Relaxed structures from a DFT study of an O vacancy near the interface of HfO2/SiO2 on Si0.75Ge0.25(001) strained to Si

They can include metastable forms and reference structures, such as a clean host or a free molecule. Learned potentials proposed many of the starting structures, and made any amorphous part.

A periodic cell (Ge22H4Hf33O129Si100, charge +1, net moment 1 μB), relaxed in r2SCAN:
288
Lattice="10.8885 0 0 0 10.8885 0 1.0626 -0.3853 38.1647" pbc="T T T"
O 2.865 2.773 0.106
Si 4.07 3.873 0.213
O 8.341 8.142 0.155
Si 9.502 9.282 0.191
Si 1.613 1.76 0.323
Si 2.027 7.069 0.279
Si 4.105 9.403 0.284
Si 7.231 6.987 0.398
Si 7.527 1.813 0.477
Si 9.173 3.586 0.483
Si 0.277 8.154 1.503
Ge 2.857 0.069 1.555
Si 8.543 0.066 1.639
Si 5.708 2.791 1.614
Si 3.097 5.52 1.642
Ge 5.622 8.194 1.647
Ge 8.335 5.399 1.746
Ge 0.092 2.769 1.778
Si 4.327 1.39 2.942
Ge 1.59 4.223 3.001
Si 9.844 6.803 2.963
Si 1.55 9.534 2.979
Ge 7.055 9.627 2.978
Si 6.947 4.103 3.145
Si 4.364 6.817 3.116
Si 9.794 1.305 3.183
Si 5.649 0.057 4.395
Si 8.379 2.728 4.446
Ge 2.968 2.751 4.381
Si 2.946 8.214 4.386
Ge 8.442 8.174 4.373
Si 0.292 -0.03 4.484
Si 0.233 5.519 4.455
Si 5.684 5.488 4.529
Si 1.623 1.379 5.822
Si 7.015 1.381 5.773
Si 4.298 4.121 5.804
Si 9.77 4.106 5.799
Si 7.077 6.842 5.843
Si 1.605 6.864 5.77
Si 9.784 9.536 5.794
Si 4.321 9.561 5.785
Ge 8.398 0.02 7.171
Si 3.004 0.055 7.194
Si 0.248 2.746 7.19
Ge 5.655 2.734 7.177
Ge 2.947 5.498 7.195
Si 8.449 5.484 7.201
Ge 0.225 8.163 7.201
Si 5.696 8.211 7.195
Si 4.334 1.384 8.611
Si 9.778 1.386 8.562
Si 1.583 4.12 8.575
Ge 7.043 4.132 8.576
Si 4.361 6.834 8.579
Si 9.766 6.815 8.624
Si 7.051 9.55 8.59
Ge 1.618 9.576 8.577
Si 2.995 2.811 9.931
Si 5.736 0.046 9.969
Si 11.077 0.006 9.956
Ge 8.401 2.714 10.011
Si 5.683 5.486 9.995
Si 11.142 5.469 9.984
Ge 3.012 8.188 10.015
Si 8.403 8.197 9.979
Si 1.603 1.408 11.152
Si 9.743 4.154 11.326
Si 7.037 6.851 11.339
Si 4.443 9.574 11.335
Si 4.356 4.124 11.396
Si 1.605 6.814 11.38
Si 9.734 9.542 11.4
Si 7.039 1.344 11.452
Ge 3.014 0.126 12.544
Ge 11.105 2.68 12.565
Si 11.125 8.174 12.747
Si 5.707 2.751 12.817
Si 3.038 5.548 12.756
Ge 8.387 5.516 12.779
Ge 5.762 8.214 12.834
Si 8.366 -0.045 12.862
Ge 1.616 4.075 13.906
Si 1.69 9.608 13.882
Si 4.346 1.329 14.123
Si 9.799 1.342 14.056
Si 7.023 4.137 14.215
Si 4.297 6.937 14.243
Si 9.788 6.872 14.208
Ge 7.13 9.493 14.5
Si 0.56 0.192 15.279
Si 2.674 2.494 15.26
Si 8.744 2.965 15.349
Si 10.982 5.19 15.286
Si 3.273 8.787 15.396
Si 5.895 5.789 15.545
Si 5.101 10.418 15.473
O 1.596 1.365 15.745
O 9.879 4.066 15.823
Si 8.383 7.792 15.949
O 7.134 6.721 16.084
H 0.877 5.775 16.393
O 3.057 3.302 16.606
O 8.173 2.17 16.654
O 11.132 10.251 16.658
O 2.43 8.658 16.827
H 5.298 -0.014 16.878
O 5.063 5.409 16.891
Si 1.191 9.35 17.649
O 6.44 3.536 17.992
Si 2.552 3.348 18.146
O 9.947 5.861 18.086
Si 7.815 2.692 18.151
O 1.027 3.949 18.232
Si 9.637 7.456 18.22
O 11.072 8.222 18.221
Si 5.273 4.62 18.286
O 2.62 1.851 18.726
O 9.182 3.43 18.657
O 3.795 4.173 18.82
Si 10.45 4.467 18.791
O 1.834 10.224 18.843
O 7.368 1.478 19.09
O 5.923 5.541 19.441
Si 1.984 0.724 19.683
O 8.905 7.73 19.686
O 11.381 1.27 20.039
O 6.586 10.061 20.11
O 10.677 4.757 20.348
Si 7.454 0.533 20.39
O 9.052 0.251 20.563
O 2.85 0.534 21.025
Si 6.35 5.167 20.963
Si 10.308 1.022 21.198
O 7.79 4.502 21.223
Si 9.146 7.98 21.294
Hf 5.945 8.79 21.459
O 5.247 4.133 21.585
O 6.339 6.648 21.646
O 10.349 8.914 21.632
O 7.005 1.204 21.779
O 3.217 5.736 21.801
O 9.976 2.412 22.036
Hf 9.679 4.46 21.968
O 4.094 8.216 22.01
O 9.261 6.573 22.16
O 7.825 8.573 22.151
O 2.814 3.12 22.309
Si 3.85 4.344 22.338
O 1.503 7.663 22.286
O 10.935 0.247 22.479
Si 2.97 7.163 22.506
O 5.332 10.271 22.717
Hf 3.101 1.008 22.936
Hf 11.518 9.202 23.232
O 11.257 4.809 23.279
O 2.515 9.932 23.427
Hf 7.552 6.638 23.457
Hf 6.529 0.841 23.676
O 4.856 1.948 23.727
O 1.531 1.791 23.855
O 3.799 4.586 23.993
O 6.437 5.01 23.954
Hf 10.382 1.518 24.104
O 8.359 1.973 24.137
O 8.825 4.864 24.072
O 3.308 7.193 24.181
O 5.842 7.615 24.161
Hf 1.801 3.808 24.307
Hf 4.387 9.181 24.264
O 11.42 7.811 24.787
Hf 10.395 6.016 24.877
O 8.696 7.444 24.917
O 10.592 10.583 24.877
O 6.172 10.139 25.03
Hf 7.463 3.6 25.145
Hf 5.004 5.918 25.117
O 3.665 0.322 25.183
O 10.957 3.062 25.394
O 1.343 5.463 25.605
O 6.54 1.664 25.683
Hf 4.503 2.191 25.858
O 2.672 2.992 26.031
O 5.549 4.003 26.062
Hf 2.116 7.303 26.143
O 3.676 8.758 26.165
O 6.662 6.264 26.459
O 3.724 6.014 26.644
O 9.749 5.983 26.748
O 8.561 9.758 26.66
Hf 6.775 -0.259 26.895
Hf 8.261 7.577 26.917
Hf 10.481 10.405 26.927
O 1.415 0.764 26.993
O 7.958 3.745 27.039
O 1.241 9.105 27.003
Hf 2.979 10.461 27.037
O 9.887 1.441 27.169
Hf 0.902 2.704 27.293
O 4.651 0.873 27.484
O 6.461 8.8 27.698
Hf 6.473 4.906 28.027
O 1.9 6.886 28.205
O 9.937 7.934 28.157
O 7.228 1.121 28.326
O 10.352 3.902 28.342
Hf 8.839 2.483 28.511
O 2.209 3.777 28.457
O 4.873 3.65 28.589
Hf 3.341 5.463 28.627
O 7.987 6.161 28.688
Hf 9.92 5.846 28.888
O 5.189 6.375 28.987
O 2.737 9.703 28.999
O 10.587 10.321 29.017
Hf 11.688 8.502 29.113
Hf 5.565 1.866 29.342
O 0.896 1.858 29.496
O 7.267 3.461 29.543
Hf 5.742 8.312 29.531
O 5.373 10.465 29.794
O 3.7 1.491 30.043
Hf 2.332 2.958 30.34
O 11.03 6.933 30.258
O 9.242 1.864 30.41
O 2.875 5.104 30.521
O 7.358 8.2 30.516
Hf 10.871 0.48 30.723
Hf 3.569 10.343 30.653
O 9.514 4.648 30.888
O 4.377 8.454 31.032
O 0.905 9.352 31.025
O 5.832 2.485 31.381
Hf 7.904 3.23 31.529
O 1.923 0.847 31.752
O 1.038 3.677 31.801
Si 10.558 4.491 32.102
Si 7.69 8.403 32.084
O 3.488 3.375 32.213
O 7.059 4.915 32.228
Hf 11.143 7.858 32.275
O 9.862 0.085 32.423
O 2.374 7.202 32.407
O 9.152 7.845 32.358
O 7.438 9.95 32.463
Hf 2.494 5.174 32.597
Si 4.814 2.59 32.656
O 7.792 1.706 32.788
O 11.214 5.805 32.765
O 3.195 9.829 32.845
O 6.483 7.584 32.903
O 4.24 1.114 33.046
Si 8.39 0.241 33.067
Si 2.73 0.466 33.134
O 4.709 5.934 33.091
Hf 4.038 7.943 33.096
O 9.75 3.575 33.214
Si 6.359 5.931 33.236
O 5.427 3.308 33.993
O 11.194 8.703 34.08
O 1.917 0.774 34.464
O 2.42 5.181 34.569
O 8.254 0.057 34.696
O 7.174 5.836 34.655
Si 9.972 3.427 34.867
O 3.405 7.6 34.966
O 11.498 2.878 35.224
O 8.786 2.499 35.426
O 9.63 4.904 35.421
O 9.254 7.463 35.406
O 3.482 2.538 35.497
Si 5.109 2.79 35.517
Si 10.757 8.125 35.508
Si 1.95 1.957 35.578
Si 8.482 6.053 35.603
Si 2.433 6.436 35.582
Si 7.801 1.232 35.703
O 6.189 1.561 35.672
O 11.817 6.966 35.896
O 5.448 3.787 36.776
O 10.819 9.206 36.764
O 1.862 1.272 37.053
O 2.859 5.869 37.059
O 7.878 5.981 37.119
O 8.125 0.766 37.216
H 5.824 9.595 37.248
H 10.749 3.657 37.344
O 4.057 7.917 37.981

A periodic cell (Ge22H4Hf33O129Si100, charge +2), relaxed in HSE06:
288
Lattice="10.8885 0 0 0 10.8885 0 1.0626 -0.3853 38.1647" pbc="T T T"
O 2.838 2.723 0.107
Si 4.038 3.82 0.245
O 8.302 8.099 0.164
Si 9.466 9.231 0.23
Si 1.588 1.708 0.329
Si 1.983 7.023 0.307
Si 4.049 9.352 0.291
Si 7.194 6.945 0.408
Si 7.485 1.763 0.502
Si 9.117 3.523 0.507
Si 0.226 8.088 1.517
Ge 2.804 0.012 1.554
Si 8.489 0.006 1.645
Si 5.657 2.723 1.625
Si 3.048 5.461 1.646
Ge 5.562 8.129 1.633
Ge 8.276 5.342 1.745
Ge 10.932 2.697 1.767
Si 4.271 1.323 2.945
Ge 1.53 4.161 2.991
Si 9.787 6.737 2.966
Si 1.496 9.472 2.981
Ge 6.99 9.565 2.966
Si 6.89 4.04 3.145
Si 4.312 6.753 3.117
Si 9.742 1.24 3.182
Ge 8.368 8.104 4.336
Si 5.581 -0.019 4.371
Ge 2.897 2.68 4.35
Si 8.318 2.657 4.428
Si 0.169 5.445 4.431
Si 2.884 8.142 4.371
Si 5.618 5.415 4.52
Si 0.227 10.783 4.476
Si 6.942 1.304 5.744
Si 1.534 6.787 5.746
Si 1.557 1.31 5.8
Si 4.219 4.043 5.779
Si 9.706 4.036 5.776
Si 7.013 6.777 5.815
Si 4.256 9.488 5.764
Si 9.702 9.455 5.769
Ge 8.313 -0.065 7.129
Ge 5.564 2.643 7.129
Si 2.933 -0.021 7.155
Si 11.062 2.668 7.153
Ge 2.86 5.407 7.157
Si 8.375 5.413 7.154
Si 5.623 8.13 7.156
Ge 11.022 8.068 7.153
Si 9.696 1.304 8.509
Ge 6.953 4.058 8.502
Si 4.28 6.747 8.521
Ge 1.52 9.498 8.506
Si 4.249 1.303 8.585
Si 1.505 4.025 8.554
Si 9.687 6.718 8.596
Si 6.963 9.47 8.558
Si 11.001 -0.066 9.88
Si 5.644 -0.037 9.931
Ge 8.299 2.638 9.909
Si 2.899 2.705 9.915
Si 5.574 5.374 9.913
Ge 2.903 8.094 9.909
Si 8.322 8.111 9.923
Si 11.05 5.358 9.952
Si 1.5 1.298 11.145
Si 6.936 6.733 11.23
Si 4.271 9.506 11.242
Si 9.664 3.993 11.277
Si 1.535 6.717 11.303
Si 9.665 9.479 11.312
Si 6.95 1.309 11.376
Si 4.27 4.026 11.357
Ge 2.884 0.01 12.55
Ge 10.98 2.517 12.573
Ge 8.241 5.343 12.643
Ge 5.543 8.053 12.626
Si 11.09 8.13 12.623
Si 8.335 -0.035 12.726
Si 2.919 5.423 12.695
Si 5.602 2.65 12.793
Ge 1.504 3.942 13.875
Si 9.77 6.721 13.942
Si 1.595 9.477 13.941
Si 4.202 1.257 14.114
Ge 6.842 9.58 14.097
Si 9.732 1.179 14.165
Si 6.948 4.008 14.2
Si 4.182 6.808 14.163
Si 7.979 7.748 14.938
Si 10.887 5.123 15.21
Si 2.526 2.375 15.292
Si 0.499 -0.023 15.446
Si 8.694 2.889 15.367
Si 5.789 5.697 15.441
Si 3.226 8.63 15.388
Si 4.968 10.321 15.395
O 1.495 1.219 15.838
O 9.805 4.031 15.832
O 7.036 6.758 15.787
H 0.797 5.778 16.263
O 2.931 3.226 16.617
O 8.188 2.186 16.753
H 5.389 10.681 16.778
O 5.068 5.466 16.881
O 2.524 8.476 16.896
O 11.214 9.981 16.85
Si 1.373 9.168 17.828
O 10.002 5.931 17.911
O 6.5 3.684 18
Si 7.813 2.776 18.206
Si 2.571 3.304 18.183
Si 5.28 4.704 18.286
O 1.04 3.931 18.377
O 9.196 3.525 18.739
Si 10.453 4.525 18.668
O 0.592 7.976 18.662
O 2.637 1.842 18.818
O 3.817 4.173 18.779
O 2.07 10.157 18.899
Si 10.35 6.944 19.148
O 7.303 1.631 19.179
O 5.874 5.647 19.455
Si 2.093 0.653 19.767
O 9.166 7.714 19.929
O 0.581 1.044 20.142
O 10.63 5.483 20.099
O 6.604 10.156 20.141
Si 7.463 0.631 20.428
O 9.056 0.371 20.534
Si 6.357 5.328 20.97
O 2.98 0.567 21.102
Si 10.284 1.174 21.209
O 7.843 4.773 21.234
O 10.029 2.76 21.524
Si 9.217 8.163 21.51
Hf 5.94 8.903 21.489
O 5.292 4.278 21.623
O 6.344 6.802 21.656
O 7.04 1.278 21.831
O 10.379 9.159 21.779
O 3.216 5.829 21.855
Hf 9.731 4.641 21.985
O 4.103 8.312 22.046
O 7.832 8.694 22.225
O 1.508 7.776 22.344
O 2.887 3.2 22.369
Si 3.893 4.453 22.384
O 9.401 6.766 22.361
Si 2.975 7.266 22.556
O 10.667 0.553 22.66
O 5.361 10.355 22.774
Hf 3.165 1.105 23.006
O 11.325 4.866 23.248
Hf 0.675 9.34 23.36
Hf 7.566 6.727 23.49
O 2.544 10.039 23.471
Hf 6.602 0.894 23.72
O 4.928 2.014 23.78
O 1.54 1.859 23.893
O 3.854 4.685 24.028
O 8.902 4.895 23.988
O 6.508 5.093 23.994
O 8.491 2.053 24.134
O 3.339 7.296 24.219
O 5.874 7.68 24.212
Hf 1.854 3.876 24.349
Hf 4.421 9.262 24.317
Hf 10.448 1.524 24.461
O 11.463 7.885 24.831
Hf 10.446 6.093 24.869
O 8.718 7.462 24.96
O 10.73 10.528 24.993
O 6.222 10.204 25.069
O 3.72 0.385 25.219
Hf 7.532 3.659 25.155
Hf 5.062 5.978 25.172
O 11.06 3.212 25.488
O 1.408 5.557 25.576
O 6.64 1.738 25.678
Hf 4.588 2.24 25.9
O 2.759 3.041 26.049
O 5.623 4.056 26.076
Hf 2.173 7.359 26.189
O 3.729 8.828 26.211
O 6.718 6.301 26.499
O 3.773 6.075 26.678
O 8.598 9.779 26.68
O 9.832 6.036 26.752
Hf 6.804 -0.245 26.945
O 1.457 0.8 27.011
O 9.919 1.452 27.029
O 8.04 3.788 27.038
Hf 8.317 7.608 26.965
Hf 10.514 10.363 27.036
O 1.321 9.141 27.072
Hf 3.025 10.512 27.1
Hf 1.012 2.747 27.366
O 4.751 0.893 27.494
O 6.525 8.817 27.732
Hf 6.559 4.931 28.055
O 10.025 8.012 28.15
O 7.306 1.145 28.333
O 10.422 3.917 28.349
O 1.978 6.924 28.25
Hf 8.914 2.482 28.494
O 2.311 3.812 28.484
O 4.969 3.673 28.593
Hf 3.424 5.506 28.67
O 8.08 6.198 28.694
Hf 10.006 5.865 28.896
O 5.271 6.393 29.014
O 2.795 9.764 29.056
O 10.649 10.375 29.067
Hf 0.877 8.527 29.174
Hf 5.65 1.898 29.371
O 0.969 1.899 29.494
O 7.367 3.472 29.534
Hf 5.808 8.336 29.574
O 5.46 10.496 29.802
O 3.78 1.529 30.04
O 11.083 6.952 30.261
O 9.318 1.886 30.388
Hf 2.406 2.987 30.375
O 2.938 5.115 30.539
O 7.426 8.206 30.537
Hf 3.674 10.391 30.697
Hf 10.939 0.522 30.773
O 9.592 4.664 30.897
O 4.444 8.494 31.054
O 0.916 9.372 31.067
O 5.894 2.529 31.388
Hf 7.981 3.261 31.545
O 1.996 0.868 31.747
O 1.1 3.692 31.82
Si 10.622 4.505 32.122
Si 7.75 8.409 32.106
O 3.549 3.395 32.219
O 7.102 4.934 32.221
Hf 11.189 7.876 32.333
O 9.914 0.126 32.441
O 2.431 7.226 32.426
O 9.204 7.845 32.373
O 7.506 9.96 32.455
Hf 2.558 5.199 32.627
Si 4.874 2.613 32.668
O 7.845 1.716 32.757
O 11.28 5.819 32.769
O 6.536 7.597 32.913
O 3.251 9.852 32.854
O 4.299 1.122 33.004
Si 8.435 0.259 33.074
Si 2.787 0.487 33.144
O 4.759 5.96 33.091
Hf 4.084 7.961 33.145
O 9.796 3.589 33.214
Si 6.408 5.944 33.239
O 5.455 3.315 34.015
O 11.203 8.719 34.117
O 1.947 0.787 34.445
O 2.468 5.19 34.578
O 7.21 5.833 34.65
O 8.274 0.064 34.688
Si 10 3.419 34.882
O 3.445 7.591 34.987
O 11.525 2.873 35.224
O 8.81 2.485 35.406
O 9.65 4.893 35.423
O 9.279 7.443 35.414
O 3.503 2.519 35.484
Si 5.126 2.777 35.538
Si 10.77 8.119 35.544
Si 1.97 1.947 35.589
Si 8.504 6.039 35.62
Si 2.462 6.431 35.608
Si 7.819 1.228 35.709
O 6.21 1.552 35.652
O 11.847 6.966 35.879
O 5.445 3.744 36.811
O 10.815 9.171 36.808
O 1.869 1.234 37.036
O 2.845 5.833 37.072
O 7.875 5.951 37.111
O 8.123 0.754 37.211
H 10.667 3.569 37.349
H 5.766 9.541 37.253
O 3.986 7.881 37.995

A periodic cell (Ge22H4Hf33O129Si100, charge +1, net moment 1 μB), relaxed in HSE06:
288
Lattice="10.8885 0 0 0 10.8885 0 1.0626 -0.3853 38.1647" pbc="T T T"
O 2.836 2.717 0.091
O 8.301 8.093 0.148
Si 4.035 3.815 0.25
Si 9.463 9.226 0.235
Si 1.587 1.704 0.333
Si 1.98 7.02 0.313
Si 4.045 9.346 0.298
Si 7.191 6.942 0.412
Si 7.48 1.758 0.51
Si 9.112 3.517 0.511
Si 0.222 8.085 1.524
Ge 2.801 0.008 1.56
Si 5.652 2.719 1.631
Ge 5.56 8.126 1.638
Si 8.484 0 1.651
Ge 8.274 5.339 1.748
Si 3.043 5.456 1.65
Ge 10.931 2.694 1.769
Si 4.267 1.32 2.954
Ge 1.528 4.155 3
Si 9.783 6.732 2.973
Si 1.493 9.468 2.989
Ge 6.987 9.559 2.976
Si 4.31 6.749 3.122
Si 9.74 1.235 3.186
Si 6.888 4.037 3.151
Ge 8.365 8.098 4.346
Si 5.578 -0.023 4.381
Ge 2.894 2.676 4.361
Si 8.316 2.653 4.435
Si 0.167 5.441 4.44
Si 2.882 8.138 4.379
Si 5.616 5.411 4.527
Si 0.222 10.779 4.484
Si 1.553 1.305 5.811
Si 6.94 1.301 5.753
Si 4.218 4.041 5.787
Si 9.703 4.032 5.787
Si 1.532 6.784 5.756
Si 7.009 6.771 5.829
Si 9.696 9.45 5.776
Si 4.253 9.484 5.776
Ge 8.311 -0.069 7.139
Ge 5.565 2.643 7.139
Si 2.929 -0.026 7.167
Si 11.06 2.663 7.167
Ge 2.861 5.406 7.167
Si 8.373 5.408 7.169
Si 5.62 8.127 7.171
Ge 11.017 8.066 7.161
Si 9.693 1.296 8.522
Ge 6.954 4.05 8.519
Si 4.275 6.745 8.538
Ge 1.512 9.492 8.517
Si 4.249 1.301 8.593
Si 1.505 4.024 8.565
Si 9.687 6.717 8.61
Si 6.963 9.468 8.573
Si 10.994 -0.077 9.896
Si 5.639 -0.039 9.944
Ge 8.302 2.627 9.928
Si 2.902 2.706 9.923
Si 5.582 5.379 9.926
Ge 2.891 8.092 9.923
Si 8.323 8.11 9.941
Si 11.05 5.354 9.967
Si 1.498 1.297 11.146
Si 4.27 9.495 11.248
Si 9.653 3.999 11.288
Si 1.526 6.717 11.328
Si 6.938 6.736 11.252
Si 9.663 9.474 11.343
Si 6.952 1.295 11.398
Si 4.277 4.029 11.365
Ge 2.883 0.008 12.548
Ge 10.979 2.52 12.57
Ge 5.564 8.085 12.638
Si 2.932 5.428 12.707
Ge 8.278 5.376 12.664
Si 11.063 8.101 12.667
Si 8.307 -0.069 12.765
Si 5.612 2.658 12.802
Ge 1.502 3.949 13.869
Si 1.596 9.471 13.938
Si 9.688 6.766 14.018
Si 4.213 1.251 14.106
Ge 6.895 9.462 14.145
Si 9.73 1.178 14.157
Si 6.966 4.035 14.191
Si 4.209 6.819 14.159
Si 10.886 5.153 15.186
Si 2.534 2.376 15.27
Si 0.506 -0.014 15.434
Si 8.711 2.909 15.351
Si 5.841 5.741 15.445
Si 8.152 7.882 15.399
Si 3.249 8.646 15.373
Si 5.013 10.318 15.368
O 1.502 1.228 15.833
O 9.833 4.03 15.844
O 7.052 6.754 15.891
H 0.833 5.752 16.25
O 2.943 3.22 16.607
O 8.191 2.205 16.74
H 5.356 10.7 16.769
O 5.056 5.434 16.854
O 2.542 8.486 16.893
O 11.232 10.005 16.855
Si 1.385 9.173 17.808
O 10.002 5.933 17.892
O 6.495 3.678 18.035
Si 7.818 2.779 18.189
Si 2.576 3.304 18.162
Si 5.271 4.705 18.263
O 1.042 3.926 18.372
Si 10.454 4.524 18.633
O 9.196 3.53 18.747
O 0.598 7.981 18.656
O 2.641 1.846 18.815
O 3.812 4.175 18.78
O 2.074 10.148 18.909
Si 10.351 6.951 19.118
O 7.33 1.621 19.166
O 5.859 5.655 19.443
Si 2.092 0.653 19.748
O 9.17 7.707 19.925
O 0.58 1.05 20.13
O 10.626 5.481 20.082
O 6.606 10.159 20.14
Si 7.467 0.634 20.417
O 9.056 0.359 20.556
Si 6.347 5.329 20.948
O 2.971 0.572 21.097
Si 10.291 1.169 21.201
O 7.838 4.792 21.242
O 10.028 2.75 21.543
Si 9.223 8.156 21.499
Hf 5.943 8.898 21.47
O 5.293 4.276 21.617
O 6.326 6.798 21.65
O 7.033 1.285 21.82
O 10.376 9.158 21.782
Hf 9.741 4.645 21.945
O 3.218 5.834 21.852
O 4.105 8.319 22.064
O 7.83 8.679 22.21
O 1.509 7.779 22.345
O 2.883 3.205 22.362
Si 3.894 4.455 22.375
O 9.413 6.766 22.363
O 10.693 0.545 22.649
Si 2.976 7.267 22.556
O 5.37 10.349 22.765
Hf 3.162 1.108 22.988
O 11.321 4.865 23.237
Hf 0.676 9.346 23.351
Hf 7.564 6.708 23.465
O 2.547 10.044 23.47
Hf 6.6 0.895 23.703
O 4.925 2.012 23.771
O 1.545 1.864 23.887
O 3.854 4.684 24.022
O 8.899 4.891 23.977
O 6.504 5.084 23.996
O 8.489 2.045 24.128
O 3.335 7.292 24.22
O 5.874 7.669 24.21
Hf 1.853 3.88 24.337
Hf 4.427 9.256 24.303
Hf 10.45 1.529 24.434
Hf 10.439 6.099 24.846
O 11.457 7.893 24.826
O 8.703 7.457 24.946
O 10.728 10.54 24.988
Hf 7.535 3.657 25.148
O 6.224 10.202 25.06
O 3.723 0.385 25.22
Hf 5.061 5.976 25.169
O 11.058 3.208 25.479
O 1.4 5.56 25.563
O 6.637 1.737 25.669
Hf 4.585 2.239 25.888
O 2.757 3.044 26.042
O 5.624 4.055 26.08
Hf 2.168 7.36 26.18
O 3.727 8.826 26.202
O 6.711 6.305 26.501
O 9.827 6.04 26.735
O 3.766 6.072 26.672
O 8.602 9.781 26.673
Hf 6.81 -0.238 26.932
Hf 8.316 7.606 26.949
O 1.461 0.801 27.01
O 9.923 1.456 27.04
O 8.039 3.789 27.033
Hf 10.517 10.37 27.029
O 1.32 9.144 27.066
Hf 3.03 10.512 27.091
Hf 1.01 2.748 27.355
O 4.751 0.9 27.491
O 6.522 8.828 27.727
Hf 6.557 4.931 28.05
O 10.025 8.009 28.143
O 1.972 6.923 28.243
O 7.306 1.151 28.326
O 10.423 3.923 28.341
Hf 8.914 2.489 28.494
O 2.308 3.813 28.478
O 4.964 3.682 28.599
Hf 3.422 5.506 28.664
O 8.08 6.198 28.686
Hf 10.007 5.872 28.883
O 5.267 6.4 29.009
O 2.798 9.762 29.051
O 10.648 10.373 29.063
Hf 0.876 8.528 29.168
Hf 5.647 1.899 29.368
O 0.965 1.901 29.493
O 7.364 3.474 29.532
Hf 5.804 8.342 29.567
O 5.459 10.504 29.805
O 3.776 1.531 30.034
O 11.081 6.953 30.255
O 9.316 1.886 30.386
Hf 2.403 2.991 30.369
O 2.932 5.119 30.533
O 7.421 8.207 30.53
Hf 3.671 10.394 30.694
Hf 10.938 0.522 30.769
O 9.59 4.663 30.893
O 4.443 8.498 31.05
O 0.916 9.372 31.063
O 5.891 2.53 31.386
Hf 7.979 3.263 31.543
O 1.993 0.868 31.743
O 1.098 3.692 31.817
Si 10.619 4.505 32.119
Si 7.748 8.41 32.099
O 3.548 3.398 32.212
O 7.099 4.936 32.217
Hf 11.188 7.878 32.332
O 9.912 0.127 32.437
O 2.429 7.227 32.422
O 9.203 7.846 32.362
O 7.506 9.96 32.449
Hf 2.555 5.2 32.625
Si 4.871 2.615 32.666
O 7.842 1.715 32.75
O 11.278 5.82 32.763
O 6.535 7.598 32.909
O 3.248 9.853 32.851
O 4.295 1.123 32.996
Si 8.434 0.259 33.072
Si 2.783 0.488 33.142
O 4.758 5.962 33.086
Hf 4.081 7.961 33.144
O 9.794 3.59 33.211
Si 6.407 5.945 33.238
O 5.452 3.315 34.013
O 11.195 8.722 34.113
O 1.943 0.787 34.442
O 2.47 5.193 34.572
O 7.208 5.834 34.646
O 8.27 0.065 34.684
Si 9.998 3.419 34.882
O 3.443 7.591 34.981
O 11.524 2.873 35.216
O 8.806 2.483 35.396
O 9.646 4.894 35.418
O 9.275 7.443 35.404
O 3.5 2.518 35.473
Si 5.123 2.777 35.54
Si 10.765 8.12 35.544
O 6.207 1.551 35.642
Si 1.968 1.945 35.59
Si 8.5 6.04 35.623
Si 2.46 6.432 35.609
Si 7.816 1.227 35.711
O 11.843 6.964 35.862
O 5.443 3.743 36.81
O 10.815 9.167 36.806
O 1.869 1.231 37.033
O 2.838 5.835 37.07
O 7.871 5.95 37.109
O 8.122 0.756 37.208
H 10.652 3.554 37.346
H 5.759 9.536 37.256
O 3.984 7.875 37.99
